Computed values

wurtzite-type AlN with scandium substituted on 41.7% of the cation sites, uniform switching path through layered-hexagonal, (0001) film, ε_biax = -3%, one quasirandom Al28Sc20N48 cell
functional: HSE06 on r2SCAN+rVV10 geometries
calculated bandgap (at the transition state): 2.4 eV

gaseous WH2Cl⁺, triplet, cation of: chlorodihydridotungsten
functional: PBE0-D3(BJ)//ωB97X-D3(BJ)
electronic energy of the quintet relative to the triplet: 0.22 eV

SiO2(101) (α-cristobalite, OSiMe3: 2.4 nm⁻², OH: 2.4 nm⁻²), C atom (in C5H2F6O2; bonded to O and 2 C, and to C of the surface) of reacted hexafluoroacetylacetone (enol) (turned into C6H5F6O2 (with CH3 from the slab, on Si)), areal coverage of 0.61 per square nanometer
functional: PBEsol ΔSCF on r2SCAN+rVV10 geometries
remark: its lab check passed, but had no case like this; one of several forms of this termination; other products may be lower
C 1s binding energy (referenced to the vacuum level of the adsorbate-free surface, calibrated to one measured line): 292.33 eV

low-density a-InGaZnO4 (ρ = 4.75 g/cm³), O atom (bonded to 2 In and 1 Ga at 1.84 to 2.16 Å), undefected host, quenched structure no. 3
functional: LAK on r2SCAN geometries
remark: such values missed their lab check; a learned potential made the glass
¹⁷O QCC (C_Q): 5.43 MHz

β-silicon nitride (space group P63/m), Rh(Si), minimum-energy configuration at every charge state
functional: DFT-HSE06
remark: the supercell may bias an open shell's anisotropy; not checked against measurements
P_min (q = 0), lowest principal value of the elastic dipole tensor P_ij (P > 0 for expansion): 1.0 eV
middle principal value of the elastic dipole tensor P_ij at q = 0 (positive = expands the crystal): 9.6 eV
highest principal component of the elastic dipole tensor, P_max (charge state 0, positive for expansion of the host): 17.2 eV

Si(001)-2x1 with a chemisorbed Cl layer, band of the rock of GeH3 bonded to Ge (2 modes per cell) at the reacting site after the step GeH4(g) + Cl* → GeH3* + HCl(g) (at a surface Ge atom next to Si), cell area 2.4 nm²
functional: DFT-PBEsol
remark: not checked against measurements; the product may have lower forms
surface-normal component of the infrared intensity per cell: 0.2 km/mol

amorphous SiO2 containing one OH for every six silicon atoms (simulated as Si36O75H6), one Ne atom, at rest in the deepest energy well of a single cell, centered 3.03 Å from the closest atom of the undisturbed matrix, with a closest contact of 3.04 Å between Ne and O
functional: r2SCAN+rVV10
remark: the glass is a bond-switching model
Bader charge on Ne: -0.01 e
maximum displacement d_max of any glass atom: 0.02 Å
energy cost of deforming the glass: 0.00 eV

H-adsorbed AlN(10-10) (θ = 4.3 H/nm², initially adsorbate-free surface), removal of one surface atom as NH3(g), 0.93 nm² surface cell
functional: rev-vdW-DF2//r2SCAN+rVV10
remark: not checked against measurements; an upper bound
ΔE_rem (minimum over sites found, any ligands supplied by the surface): 5.73 eV